DFT-r2SCAN predicts that the intermetallic Mn15Ni16Bi (100) surface in Fm-3m, cubic has a surface energy of 1.85 J m⁻². DFT-r2SCAN predicts that Ni2LaGeSb in P4/nmm, tetragonal has an average volume per atom of 18.6 Å3/atom.